Crystal & Symmetry & Functional & Calculated band gap [eV] \\
\hline
scandium molybdenum oxide (Sc$_2$MoO$_6$) & P4$_2$/mnm, tetragonal & HSE06 & 3.08 \\
CdGeN2 & Pna21 & HSE06 & 2.30 \\